Simulation summary

Si–N bond-breaking reaction between H₃PO₄ and Si(OH)₃-NH₂ (silicon nitride in the cluster approximation) under aqueous conditions, 3 additional explicit H₂O, etchant at 1 mol L⁻¹, associative reaction path; ωB97M-V/SMD//B3LYP-D4 (remark: this method missed its lab check; the change with temperature is unreliable; ωB97M-V's Si-N barriers are far below those from measured etch rates); ΔG‡ at 80 °C (maximum rise in G from the reactants or any prior minimum) 26.2 kJ mol⁻¹; log10 of the Eyring rate constant per bond (s⁻¹) at 80 °C and 1 M etchant 9.0; ΔG‡ at 160 °C (maximum rise in G from the reactants or any prior minimum) 31.9 kJ mol⁻¹; log10 of the Eyring rate constant per bond (s⁻¹) at 160 °C and 1 M etchant 9.1
cyclo[C(C)CHCHC(CC)CHCH](ads) → CHCHC(CC)CHCHCC(ads) on Ru(0001); harmonic transition-state theory on rev-vdW-DF2 (remark: this method missed its lab check on barriers); lg(k_fwd/s⁻¹) at 200 °C 1.3; lg(k_fwd/s⁻¹) at 300 °C 3.5; lg(k_fwd/s⁻¹) at 400 °C 5.0; log10(k_rev/s⁻¹) at 300 °C 7.3
gas-phase dissociative attachment (e + Ir(SiH₃)(CO)₃ → SiH₃ + Ir(CO)₃⁻); B2GP-PLYP-D3(BJ)//ωB97X-D3(BJ) (remark: not checked against measurements); 0 K thermochemical limit for the reaction 0.46 eV
interstitial H near the SiO₂/Si(110) interface, interface 2, 0.1 Å deep in Si, 2 bonded Si neighbours when charged +1, 1 when charged -1; r²SCAN (remark: one site in one model; a metastable level in HSE06; the same calculation in HSE06 missed its lab check); Et − Ev (0/-1), Si 0.35 eV